Simulation summary

β-Si3N4 (space group P63/m), Mg on Si's site next to a vacancy of N, charge -1, on the N site with 3 Si at 1.73 Å by r2SCAN (remark: such values missed their lab check) => ΔEB(N 1s) w.r.t. perfect bulk (initial-state approx., 1 atom, 3.6 Å from defect center) -0.21 eV
aluminium nitride (AlN), H interstitial, net charge -1 e by r2SCAN (remark: such values missed their lab check) => initial-state N 1s core-level binding energy shift relative to the pristine crystal, averaged over 3 atoms at 2.3 Å from the defect center (lower value of 2 inequivalent site types at that distance) -0.91 eV, initial-state ΔEB(N 1s) w.r.t. perfect crystal (avg. of 3 atoms at r = 2.3 Å from defect center, higher-valued of 2 site types at this r) -0.64 eV
wurtzite GaN (space group P63mc), P on N's site next to interstitial Ga, charge +3 by r2SCAN (remark: such values missed their lab check) => average change in nitrogen 1s binding energy from its perfect-crystal value for 2 atoms 2.4 Å from the defect center (initial-state approximation) 1.94 eV, average change in nitrogen 1s binding energy from its perfect-crystal value for 2 atoms 2.7 Å from the defect center (initial-state approximation) 1.52 eV, ΔEB(N 1s) w.r.t. perfect bulk (initial-state approx., 1 atom, 3.1 Å from defect center) 1.98 eV, ΔEB(N 1s) w.r.t. perfect bulk (initial-state approx., 1 atom, 4.5 Å from defect center) 0.89 eV